DFT results

Within DFT-PBE, the neutral hydrogen interstitial in rhombohedral AsGa$_5$N$_2$P$_2$ (R3m) (relative to the pure elements, supercell of 40 atoms) (remark: doubtful: it includes the strain energy of another functional's geometry) is found to have an E$_f$ of 0.3 eV.
Within DFT-PBEsol, a (110) slab of monoclinic Ag$_2$Li$_2$Sc (C2/m) (10.4-Å-thick slab) is found to have a surface formation energy of 1.0 J m⁻².
An aluminum dopant on a germanium site (next to 3 C) in rhombohedral CGe$_3$ (R3m) (1 out of 21) was studied in GFN1-xTB (tight binding), where its density of states within about 0.4 eV of the Fermi energy equals 0.129 states/eV per atom.
A neutral tellurium monovacancy (next to 3 Ga) in a sheet of ordered In$_{0.5}$Ga$_{0.5}$Te (relative to the pure elements, supercell of 36 atoms) was studied in r2SCAN+SOC (remark: doubtful: it includes the strain energy of another functional's geometry), where its E$_f$ equals 3.1 eV.
Within DFT (LDA), orthorhombic ordered Al$_{0.875}$Ga$_{0.125}$P$_{0.5}$As$_{0.5}$ (Pmm2) is found to have a computed largest energy gap near the Fermi level of 1.166 eV and a computed E$_{gap}$ (HOMO-LUMO) of 1.166 eV.
Within DFT (LDA), the (100) surface of YB4 (P4/mbm) (3.5 Å film) is found to have a mean NN distance of 1.799 angstrom, a geometric slab thickness excluding atomic radii of 2.367 angstrom and a shortest interatomic distance d$_{min}$ of 1.524 angstrom.
MnCoSb4 (P2/m) was studied in DFT-PBE, where its density of states within about 0.2 eV of the Fermi energy equals 0.416 states/eV per atom, its spin polarisation in the vicinity of the Fermi level equals -39.40 % and its largest local magnetic moment (spin contribution) equals 2.584 μB.
A neutral Ge vacancy (site 2 of 6) in SnSi5Ge6 (P3m1) (48-atom cell) was studied in DFT-PBEsol (remark: doubtful: a label or description may not fit the structure that was computed), where its computed E$_{gap}$ (HOMO-LUMO) equals 0.000 eV.
zinc-blende Si$_{0.5}$Ge$_{0.5}$ (F-43m) was studied in DFT-r2SCAN (remark: doubtful: it includes the strain energy of another functional's geometry), where its ΔH$_f$ equals 0.0 eV per atom.
Within DFT-PBE, Ti2CN (P4/mmm) is found to have an average volume per atom of 10 Å3/atom.
A two-dimensional (2D) nanosheet of rhombohedral BiSbTe$_3$ (R3m) (2L) was studied in PET-MAD-S 1.6+D3(BJ) (machine-learned potential), where its energy of cleavage equals 0.4 J m⁻².
wurtzite AlAs (P6$_3$mc) was studied in RPBE, where its computed bandgap energy equals 1.9 eV. In experiments on AlAs (zincblende, F-43m), the band gap is 2.13 eV (300 K, indirect).